[r²SCAN ΔSCF on r²SCAN+rVV10 geometries] clean (111) surface of palladium, surface Pd atom (bonded to 9 Pd, and to I of the adsorbate; level with the adsorbate-free surface's top heavy atom; one of 6 alike) beside reacted SiH2I2 (split into SiH (on Pd), H (on Pd) and 2 × I (on Pd)), areal coverage of 0.95 per square nanometer (remark: its lab check passed, but had no case like this; other products may be lower): Pd 3d5/2 core-level binding energy (CLBE, Fermi-level reference, aligned to one measured peak) = 335.11 eV, ΔBE(Pd 3d5/2) vs. the substrate peak = 0.02 eV, Pd 3d5/2 core-level shift excluding final-state screening, relative to the same line of the substrate = -0.17 eV, screening component of the substrate-referenced palladium 3d5/2 binding-energy shift = 0.19 eV